Na2LiBiO4 (space group P-6m2); PBE (remark: doubtful); density of states within about 0.2 eV of the Fermi level: 0.322 states/eV per atom
SnCdSeTe (space group R3m); rVV10 (remark: doubtful); density of states within about 0.2 eV of the Fermi level: 0.151 states/eV per atom
Nb₃Mo₃Al₂ (space group R32), +2% biaxial (0001) strain at constant perpendicular cell length; revPBE; density of states within about 0.2 eV of the Fermi level: 1.011 states/eV per atom; energy relative to the unstrained cell: 15.74 meV/atom; mean in-plane stress, positive in tension: 7.383 GPa
FeTi₂S₂Se₂ (space group C2/m), 20 GPa; r2SCAN+rVV10; density of states within about 0.2 eV of the Fermi level: 0.386 states/eV per atom